We ran GGA-PBE on ordered Sn0.5Si0.5O2 in C2 and found that its lattice constant a is 5.320 Å, its lattice constant b is 9.429 Å, its lattice constant c is 9.002 Å, its density is 3.101 g/cm³, its mean distance to the nearest neighbour is 1.708 Å and its β of the conventional cell is 90.90 °.